Simulation summary

Q: What does r2SCAN give for Fe_i migration in 3C-carborundum (neutral, unpaired electrons: 2) (remark: this method missed its lab check)?
A: The migration energy barrier for 3D percolation is 2.86 eV.

Task: estimate the r²SCAN on a learned potential's paths result for H migration by the vacancy mechanism in CeNiSnH [Pnma] (path: the easiest).
Answer: diffusion barrier 0.84 eV

Task: estimate the RPA+ on r²SCAN's orbitals result for Br migration by the interstitial mechanism in GaN (wurtzite, charge -1) (remark: this method missed its lab check).
Answer: migration energy barrier for 3D percolation 1.49 eV

Q: What does RPA+ on HSE06's orbitals give for Ge migration by the interstitial mechanism in Al2O3 (corundum, charge +4) (remark: this method missed its lab check)?
A: The migration energy barrier for 3D percolation is 3.63 eV.

Q: What does r2SCAN give for Al_i migration in hexagonal lanthanum sesquioxide (+1 charge state) (remark: The lowest form's or the saddle's largest moves, in the smaller cell and then in HSE06, add up to over 0.8 Å, so HSE06's value is less sure; this method missed its lab check)?
A: The diffusion barrier in the (0 0 1) plane is 1.10 eV.

Q: What does r2SCAN give for migration of the Ru_Ti–V_Ti pair in C54 titanium disilicide?
A: The migration barrier height along [0 1 1] is 4.27 eV, the highest transition state energy for dopant hopping is 4.11 eV and the upper limit of the migration energy for three-dimensional diffusion is 4.49 eV.

Task: estimate the HSE06 result for Ru migration by the interstitial mechanism in HfO2 (polar orthorhombic, charge +1, unpaired electrons: 1) (remark: this method missed its lab check).
Answer: E_mig for diffusion along [0 0 1] 2.54 eV

Q: What does RPA+ on r²SCAN's orbitals give for Hf_i migration in zinc-blende gallium monophosphide (neutral, unpaired electrons: 2) (remark: r2SCAN's gap at that k-point is only 0.45 eV in one structure, and the RPA is unsure at small gaps)?
A: The migration energy barrier for 3D percolation is 1.30 eV.

Q: What does HSE06 give for Ru_i migration in diamond-cubic germanium (neutral, unpaired electrons: 2)?
A: The migration energy (E_m) for three-dimensional transport is 0.54 eV.

Task: estimate the CCSD(T) embedded in RPA+ result for Ag_i migration in rutile titanium(IV) oxide (+1 charge state) (remark: this method missed its lab check).
Answer: E_mig for diffusion along [0 0 1] 0.37 eV

Task: estimate the HSE06 result for Au migration by the interstitial mechanism in Si2N2O [Cmc21] (orthorhombic, charge +1).
Answer: migration barrier height along [0 0 1] 0.54 eV

Q: What does HSE06 on a learned potential's paths give for Ba vacancy (V_Ba) diffusion in rhombohedral barium metatitanate (ion charge: 2, path: the easiest)?
A: The diffusion barrier is 4.08 eV.

Task: estimate the r²SCAN on a learned potential's paths result for Ge vacancy (V_Ge) diffusion in CrB-type YGe (path: the easiest).
Answer: diffusion barrier 0.79 eV

Task: estimate the HSE06 result for Zn_i migration in zinc-blende aluminium arsenide (neutral).
Answer: migration energy (E_m) for three-dimensional transport 0.97 eV

Q: What does r²SCAN on a learned potential's paths give for O vacancy (V_O) diffusion in Ba7SrTi8O24 [No. 107] (ion charge: -2, path: the easiest)?
A: The diffusion barrier is 0.67 eV.

Task: estimate the r²SCAN on a learned potential's paths result for Ti_i migration in alpha-titanium [No. 194] (path: the easiest).
Answer: diffusion barrier 0.34 eV